| formula | system | method | remark | segregation energy from a substitutional site in bulk IrAl (negative if bound) (most stable site) [eV] |
|---|---|---|---|---|
| Ti substituting for Al at the Σ3 (112)[1-10] symmetric tilt grain boundary in CsCl-type IrAl | one solute atom per 0.88 nm² | RPBE | not checked against measurements | -0.29 |